First-principles data

(Mg, Sb) co-doped rutile TiO₂ with 1 Mg and 2 Sb on Ti sites in 16 formula units, lowest arrangement found, stress-free, space group Cm by r2SCAN+rVV10 (remark: not checked against measurements; the rutile cell can't hold a distortion that may lower it; its symmetry isn't settled) => oxygen character of the valence-band-edge states 0.98, Ti contribution to the conduction band minimum 0.93, O contribution to the conduction band minimum 0.05
perovskite BaTiO3 with 2 K for Ba and 2 Nb for Ti in 8 formula units, one quasi-random cell, stress-free, space group Cm by r2SCAN+rVV10 (remark: not checked against measurements) => oxygen character of the valence-band-edge states 0.99, Nb contribution to the conduction band minimum 0.43, Ti contribution to the conduction band minimum 0.42, O contribution to the conduction band minimum 0.13
anatase TiO₂ co-doped with 1 Bi substituting for Ti and 1 interstitial H per 16 formula units, lowest arrangement found, stress-free, space group Pm by r2SCAN+rVV10 (remark: not checked against measurements) => oxygen character of the valence-band-edge states 0.69, bismuth character of the valence-band-edge states 0.23, titanium character of the valence-band-edge states 0.08, Ti contribution to the conduction band minimum 0.97
perovskite SrZrO₃ with 1 substitutional Sc_Zr and 1 interstitial H in 8 formula units, lowest arrangement found, stress-free, space group P1 by r2SCAN+rVV10 (remark: not checked against measurements) => oxygen character of the valence-band-edge states 0.94, Zr contribution to the conduction band minimum 0.85, O contribution to the conduction band minimum 0.07, Sr contribution to the conduction band minimum 0.07
Al-doped, O-deficient anatase TiO₂ (2 Al_Ti + 1 V_O in 32 f.u.), lowest arrangement found, stress-free, space group C2/m by r2SCAN+rVV10 (remark: not checked against measurements) => oxygen character of the valence-band-edge states 0.98, Ti contribution to the conduction band minimum 0.97
CaTiO₃-based perovskite alloy with 4 La on the Ca sublattice and 4 Sc on the Ti sublattice per 8 formula units, one quasi-random cell, stress-free, space group P1 by r2SCAN+rVV10 (remark: not checked against measurements) => oxygen character of the valence-band-edge states 0.95, Ti contribution to the conduction band minimum 0.86, O contribution to the conduction band minimum 0.06
Ba-doped rock-salt SrO (2 Ba replacing Sr in 16 formula units), one quasi-random cell, stress-free, space group Fmmm by r2SCAN+rVV10 (remark: not checked against measurements) => oxygen character of the valence-band-edge states 0.88, barium character of the valence-band-edge states 0.06, strontium character of the valence-band-edge states 0.06, Sr contribution to the conduction band minimum 0.86, Ba contribution to the conduction band minimum 0.11
perovskite superlattice with BaTiO₃ and CaTiO₃ layered parallel to the (111) plane, 3 and 1 cation planes in turn, stress-free, space group P1 by r2SCAN+rVV10 (remark: not checked against measurements) => oxygen character of the valence-band-edge states 0.99, Ti contribution to the conduction band minimum 0.95
Ruddlesden-Popper Sr₅Ti₄O₁₃ with 2 La_Sr + 2 Na_Sr in a supercell of 2 formula units, lowest arrangement found, stress-free, space group P1 by r2SCAN+rVV10 (remark: not checked against measurements; its symmetry isn't settled) => oxygen character of the valence-band-edge states 0.98, Ti contribution to the conduction band minimum 0.95
perovskite BaZrO₃ with 1 Zr replaced by Ce in a supercell of 8 formula units, stress-free, space group R-3 by r2SCAN+rVV10 (remark: not checked against measurements) => oxygen character of the valence-band-edge states 0.86, cerium character of the valence-band-edge states 0.11, Ce contribution to the conduction band minimum 1
perovskite BaTiO₃ with 1 Ba replaced by Zn in a supercell of 8 formula units, stress-free, space group P4mm by r2SCAN+rVV10 (remark: not checked against measurements) => oxygen character of the valence-band-edge states 0.99, Ti contribution to the conduction band minimum 0.97